{"compound": "hydroxylated monoclinic ZrO2 (-111) facet with 4.5 μ-OH groups per nm²", "system": "surface Zr atom (bonded to 6 O, and to O of the adsorbate; 1.3 Å below the adsorbate-free surface's top heavy atom) beside intact adsorbed SiMe3(OEt), adsorption density 0.75 nm⁻²", "method": "r2SCAN on r2SCAN+rVV10 geometries", "remark": "a bond of the surface opens", "ground-state q_Bader(Zr) [e]": 2.67, "Zr Bader charge (core-hole state, incl. hole charge) [e]": 2.71}
{"compound": "ordered Hf0.5Zr0.5O2", "space_group": "Pc, monoclinic", "system": "Sc replacing Hf paired with F replacing O (Sc_Hf–F_O), polar orthorhombic phase, Hf and Zr in alternate (001) planes, charge -2, on the O site with 2 Zr at 2.04 to 2.16 Å and 1 Hf at 2.13 Å, atom: Zr with 6 O at 2.10 to 2.24 Å and 1 F at 2.20 Å, 2.2 Å from the defect", "method": "DFT (r2SCAN)", "Zr Bader charge q (ground state) [e]": 2.40, "Bader charge difference Δq of Zr (defective minus pristine crystal) [e]": -0.27}